DFT results

With r2SCAN meta-GGA, we obtain for an H atom (neighbours In at 1.77 Å (which has 3 O), Ga at 1.94 Å (4 O); nearest O at 2.30 and 2.65 Å) at an O vacancy with one H 2.5 Å away (charge 0; as H on metal; the missing O was bonded to 3 In; the metals nearest to the vacant site are In at 2.1 Å, In at 2.1 Å, In at 2.2 Å, Zn at 2.9 Å and Ga at 3.5 Å) in amorphous InGaZnO₄ quenched at 3 K/ps (remark: not checked against measurements; a learned potential made the glass; it may ionize in a larger cell; this form is never the stable one in HSE06) an isotropic ¹H hyperfine coupling of 111 MHz, a principal ¹H hyperfine value (smallest in size) of 109 MHz, a principal ¹H hyperfine value (middle in size) of 110 MHz and a principal ¹H hyperfine value (largest in size) of 114 MHz.